Simulation summary

monoclinic Sc$_6$Zn$_6$Sn$_2$Si [C2/m]; WC (remark: doubtful: it includes the strain energy of another functional's geometry); excess enthalpy over a mechanical mixture of Cmmm Sc$_2$Zn$_2$Sn and Cmmm Sc$_2$Zn$_2$Si 11.54 meV per atom